Calculated properties

## cubic LiPt₂ (space group Fd-3m), (111) facet
DFT (PBE) results
surface formation energy: 1.15 J/m^2

## Sc3PdO (space group Pm-3m), (110) surface, another cut
DFT (r2SCAN) results
remark: perhaps lowered by a distortion
surface formation energy: 1.54 J/m^2

## orthorhombic LiAlSnO₄ (space group Imma), (010) facet
DFT (r2SCAN) results
surface formation energy: 1.49 J/m^2

## trigonal PbMg₂I₆ (space group P-31m), (0001) facet
r²SCAN+rVV10 results
surface formation energy: 0.09 J/m^2

## tetragonal Nb₄N₅ (space group I4/m), (130) facet
DFT (r2SCAN) results
surface formation energy: 1.40 J/m^2

## cubic CaYPt₂ (space group Fm-3m), (111) facet
DFT (r2SCAN) results
surface formation energy: 1.12 J/m^2

## rhombohedral Ba₂CuO₂Cl (space group R-3m), (10-14) facet
r²SCAN+rVV10 results
surface formation energy: 0.52 J/m^2

## CsRh2P2 (space group I4/mmm), (001) surface
r²SCAN+rVV10 results
surface formation energy: 0.50 J/m^2

## LiBi2Te4 (space group R-3m), (10-14) surface
DFT (r2SCAN) results
surface formation energy: 0.15 J/m^2

## tetragonal Sr₂Ti₂As₂H₃ (space group I4/mmm), (103) facet
r²SCAN+rVV10 results
surface formation energy: 1.20 J/m^2

## orthorhombic ThNi (space group Pnma), (001) facet, without spin polarization
DFT (PBE) results
surface formation energy: 1.20 J/m^2

## orthorhombic MgPtAu (space group Cmmm), (100) facet
DFT (r2SCAN) results
surface formation energy: 1.29 J/m^2

## tetragonal RbAu₄Sn₅ (space group I-4), (211) facet
DFT (r2SCAN) results
surface formation energy: 0.42 J/m^2

## cubic CeRe₂ (space group Fd-3m), (110) facet
DFT (PBE) results
surface formation energy: 1.89 J/m^2

## orthorhombic CaBi₂ (space group Cmcm), (111) facet
DFT (PBE) results
surface formation energy: 0.47 J/m^2

## hexagonal SrLa₄Y₅ (space group P-6m2), (0001) facet
DFT (PBE) results
surface formation energy: 0.53 J/m^2